Computed values

Q: What does r2SCAN meta-GGA give for BeTiF6 (No. 225)?
A: The electronic permittivity is 2.46, the lowest optical vibration at Γ is -57 cm⁻¹ and the highest vibration at Γ, with the longitudinal shift is 750 cm⁻¹.

As measured, RbSH (R-3m) has a formation enthalpy of -62.4 kcal/mol (298 K).
Q: What does r2SCAN+rVV10 give for RbSH (No. 129)?
A: The formation energy is -0.9 eV per atom.

Task: estimate the r2SCAN meta-GGA result for HgZn (No. 123).
Answer: formation energy 0.2 eV per atom

Task: estimate the r2SCAN+rVV10 result for RbCl3 (No. 205).
Answer: net magnetic moment 0.0 μB per atom

Task: estimate the r2SCAN meta-GGA result for CdBeF4 (No. 88).
Answer: density 5.17 g/cm³, energy above competing phases 1 meV/atom and cohesive energy 4.40 eV/atom

Task: estimate the DFT (PBE) result for Sc3ZrS4 (No. 221).
Answer: net magnetic moment 0.0 μB per atom

When MoO3 (Pnma) is measured, the density is 4.7 g/cm³ (given as relative density). When MoO3 (rhombic, Pnma) is measured, the cohesive energy is 5.5367 eV per atom (0 K).
Q: What does r2SCAN+rVV10 give for MoO3-II (P21/m)?
A: The density is 4.84 g/cm³, the energy above competing phases is 24 meV/atom and the cohesive energy is 5.71 eV/atom.

Task: estimate the r2SCAN+rVV10 result for Nb5B8Cl2 (No. 164).
Answer: density 6.15 g/cm³, cohesive energy 6.69 eV/atom and states at Fermi level 0.32 per eV per atom

When CdSO4 (Pmn21) is measured, the formation enthalpy is -933.4 kJ/mol (single crystal, 298 K).
Task: estimate the r2SCAN meta-GGA result for alpha-CdSO4 (Pmn21).
Answer: formation energy -1.5 eV per atom

Task: estimate the HSE06, of the electrons alone, at long wavelengths result for CaPbF4 (Fd-3m).
Answer: birefringence 0.000 and refractive index 1.609

Task: estimate the a switching path (energies and Berry phases in r2SCAN+rVV10) result for H2O (No. 29).
Answer: ideal switching field 55.0 MV/cm

Task: estimate the DD-RSH-CAM with spin-orbit coupling result for PbCdGeS4 (No. 82).
Answer: theoretical band gap 2.1 eV

Task: estimate the HSE06 hybrid DFT result for SrGeI4 (No. 11).
Answer: theoretical band gap 3.0 eV

Q: What does r2SCAN meta-GGA give for NaBaBr3 (Pnma)?
A: The formation energy is -2.2 eV per atom.

Q: What does r2SCAN meta-GGA give for TlAs2O6 (P-31m)?
A: The formation energy is -1.2 eV per atom.

Task: estimate the HSE06 hybrid DFT result for La2Zr3O9 (No. 2).
Answer: theoretical band gap 5.4 eV